First-principles data

formula  space group  method  theoretical band gap [eV]
CuAuIn2Te4  I-4  GW (G0W0@HSE06)  0.72